Task: estimate the DFT-r2SCAN result for hexagonal BaFe3Ge2 in P63/mmc.
Answer: states at the Fermi level 0.65 per eV per atom

Q: What does r²SCAN+rVV10 give for monoclinic C8H10BrN3O2 in Cc?
A: The calculated least direct gap is 2.39 eV.

Experiment gives GeO2 (P42/mnm) a refractive index of 1.99 (tetragonal, in the basal plane) and a refractive index of 2.05 (tetragonal, argutite, at 589 nm, along c).
Task: estimate the r²SCAN shifted to the HSE06 gap result for rutile GeO2 in P42/mnm.
Answer: refractive index at 589 nm (across c) 1.91 and refractive index at 589 nm (along c) 1.99

Task: estimate the DFT-r2SCAN result for tetragonal LaZnGeO in P4/nmm.
Answer: plasma frequency 3.92 eV, rms Fermi velocity 6.14 ×10⁵ m/s, resistivity times mean free path 20.8 ×10⁻¹⁶ Ω m², lowest plasma frequency 1.09 eV, highest plasma frequency 4.74 eV and resistivity times mean free path along best axis 14.4 ×10⁻¹⁶ Ω m²